Simulation summary

With PBE, we obtain for Hfᵢ× in ordered Hf₀.₅Zr₀.₅GeO₄ [#82] (24-atom supercell) a largest host-atom relaxation distance of 0.973 Å.